Simulation summary

PBEsol run on MoTe4Br, nanosheet, +2% uniaxial strain in its plane, at right angles to a shortest lattice vector, other dimensions held finished: electron affinity = 4.01 eV
PBE+D3(BJ) run on monoclinic vanadium tin sulfide (VSnS4) [P2/m], -0.8% uniaxial strain along [001] finished: net magnetic moment = 0.12 μB/atom